Formula & Symmetry & Method & Remark & Energy of mixing from TiZrO4 and TiSnO4 in the I41/a structure [meV/atom] \\
\hline
tetragonal Ti2ZrSnO8 & I-4 & rigid-ion Morse (force field) & doubtful: the cell and its end members may not have kept one structure & 14.60 \\